DFT results

yttrium monosilicide (Pm$\bar{3}$m, No. 221)
functional: DFT-PBEsol
mean density of states in a window of roughly ±0.2 eV centred on E$_F$: 1.047 states/eV per atom
mean Fermi speed: 4.355 10⁵ m/s

cubic dimagnesium stannide
functional: PET-OMAD-S (machine-learned potential)
longitudinal sound speed in the polycrystalline material: 4.450 km/s
polycrystalline transverse sound velocity: 2.441 km/s
Debye temperature from elastic wave velocities: 275.3 K
experiment: Debye temperature 240 K (300 K)